{"compound": "InB2N3", "space_group": "Fmm2", "method": "GLLB-SC", "electron effective mass m* [m_0]": 0.66}
{"compound": "Y₂O₃", "space_group": "P2₁/m", "system": "+1.5% biaxial strain in the (010) plane", "method": "GLLB-SC", "electron effective mass m* [m_0]": 0.97}
{"compound": "ScAl7N8", "space_group": "Cm", "system": "+1.5% shear strain between [100] and [001]", "method": "DFT-PBEsol", "electron effective mass m* [m_0]": 0.31}
{"compound": "Pb3ZrTi2O9", "space_group": "P4mm", "method": "DFT (LDA)", "electron effective mass m* [m_0]": 0.77}
{"compound": "HfGeSi₂O₈", "space_group": "P1", "method": "DFT (r2SCAN)", "electron effective mass m* [m_0]": 1.98}
{"compound": "InScN₂", "space_group": "P3m1", "system": "on the lattice of InAlN2", "method": "DFT (LDA)", "electron effective mass m* [m_0]": 0.28}
{"compound": "Re₃S₄Cl", "space_group": "P1̄", "system": "-1.5% biaxial strain in the (001) plane", "method": "DFT (LDA)", "electron effective mass m* [m_0]": 2.89}
{"compound": "AgSbCl4", "space_group": "C2/m", "system": "+1% biaxial strain in the (100) plane", "method": "vdW-DF-cx", "remark": "doubtful", "electron effective mass m* [m_0]": 0.81}
{"compound": "InAlP₂", "space_group": "P4̄m2", "system": "-3% uniaxial strain along [001], other dimensions held", "method": "DFT-PBE", "remark": "doubtful", "electron effective mass m* [m_0]": 0.27}
{"compound": "W₂SSe₃", "space_group": "P3m1", "system": "-1.5% uniaxial strain along [1-100]", "method": "LDA (VWN)", "remark": "doubtful", "electron effective mass m* [m_0]": 0.44}
{"compound": "YCl₃", "space_group": "P6₃/m", "method": "DFT-PBEsol", "electron effective mass m* [m_0]": 1.16}
{"compound": "Cd₅STe₄", "space_group": "R3m", "method": "LAK", "electron effective mass m* [m_0]": 0.13}
{"compound": "Na₄PbO₄", "space_group": "P1̄", "method": "DFT-PBE", "electron effective mass m* [m_0]": 0.38}
{"compound": "Hf₃SnO₈", "space_group": "Pmm2", "system": "-2% uniaxial strain along [100]", "method": "DFT-PBE", "electron effective mass m* [m_0]": 0.46}
{"compound": "LiPF₆", "space_group": "R3̄", "method": "PBE+D3", "electron effective mass m* [m_0]": 0.85}
{"compound": "InGaAlAs₃", "space_group": "Cm", "system": "-0.5% uniaxial strain along [001]", "method": "PBEsol+D3", "electron effective mass m* [m_0]": 0.05}
{"compound": "BaCaTi₂O₆", "space_group": "Pm", "system": "at 8 GPa", "method": "PW91", "electron effective mass m* [m_0]": 0.61}
{"compound": "SnPbS₄", "space_group": "P3m1", "method": "DFT-PBE", "electron effective mass m* [m_0]": 0.38}
{"compound": "InB₂P₃", "space_group": "R3", "method": "DFT-PBE", "electron effective mass m* [m_0]": 0.38}
{"compound": "LiBiO₃", "space_group": "R3̄", "method": "DFT-PBE", "electron effective mass m* [m_0]": 0.36}
{"compound": "GeSi₁₁", "space_group": "Cm", "system": "+1.2% biaxial strain in the (001) plane", "method": "GFN1-xTB (tight binding)", "electron effective mass m* [m_0]": 0.38}
{"compound": "Y₄Ga₃BN₈", "space_group": "Pm", "system": "on the lattice of In4Ga3BN8", "method": "DFT-PBEsol", "electron effective mass m* [m_0]": 0.31}
{"compound": "SnPtSSe₃", "system": "2D slab", "method": "GLLB-SC", "electron effective mass m* [m_0]": 0.49}
{"compound": "SnSi₅C₆", "space_group": "P3m1", "method": "DFT (r2SCAN)", "electron effective mass m* [m_0]": 0.45}
{"compound": "AlBN₂", "space_group": "Pmm2", "system": "at 4.5 GPa", "method": "rVV10", "electron effective mass m* [m_0]": 0.48}
{"compound": "BaSc₂HfO₆", "space_group": "P4/mmm", "system": "on the lattice of BaAl2HfO6", "method": "DFT-PBEsol", "electron effective mass m* [m_0]": 0.47}
{"compound": "CuPt-ordered GaAlAs₂", "method": "DFT-PBE", "electron effective mass m* [m_0]": 0.05}
{"compound": "KHF₂", "space_group": "I4/mcm", "method": "DFT (r2SCAN)", "electron effective mass m* [m_0]": 0.57}
{"compound": "Li3TaO4", "space_group": "Pmn21", "system": "+1% uniaxial strain along [001]", "method": "DFT (r2SCAN)", "electron effective mass m* [m_0]": 0.69}
{"compound": "Sb₄S₃Te₃", "system": "2D slab, +1% biaxial strain in its plane", "method": "DFT-PBE", "electron effective mass m* [m_0]": 0.15}
{"compound": "Li2ZrF6", "space_group": "P-31m", "system": "+1% biaxial strain in the (0001) plane", "method": "DFT-PBEsol", "remark": "doubtful", "electron effective mass m* [m_0]": 4.42}
{"compound": "ZrSiC2", "space_group": "P63mc", "system": "-2.4% biaxial strain in the (0001) plane", "method": "DFT-PBEsol", "electron effective mass m* [m_0]": 0.43}